When Hf2CN (P4/mmm) is calculated with AM05, the cell volume per atom is 11.8 Å³ per atom.
When Ga3AlPAs3 (Cm) (biaxial ε_∥ = +1.6%, (010) plane) is calculated with GGA-PBEsol, the cell volume per atom is 22.6 Å³ per atom.